{"compound": "4H-SiC", "system": "B_Si–V_Si complex, in the lowest-lying minimum on its diffusion path", "method": "r2SCAN", "remark": "a rival form or path lies close; the pair may not be bound; the supercell may bias an open shell's anisotropy; not checked against measurements", "min eig(Pij), elastic dipole tensor, q = -2, EF − E_VBM = 0 (positive for expansion) [eV]": -9.6, "intermediate principal value of the elastic dipole tensor (positive = expansive) for charge state -2, Fermi level at the VBM [eV]": -4.8, "largest principal value of the elastic dipole tensor in charge state -2 with the Fermi level at the VBM (positive for lattice expansion) [eV]": -0.2}
{"compound": "ferroelectric orthorhombic HfO2", "system": "Si_Hf–V_O complex, ground-state structure at each charge state q", "method": "DD-r2SCAN", "remark": "not checked against measurements", "min eig(Pij), elastic dipole tensor, q = +2, EF − E_VBM = 0 (positive for expansion) [eV]": -12.9, "intermediate principal value of the elastic dipole tensor (positive = expansive) for charge state +2, Fermi level at the VBM [eV]": -4.2, "largest principal value of the elastic dipole tensor in charge state +2 with the Fermi level at the VBM (positive for lattice expansion) [eV]": 3.9}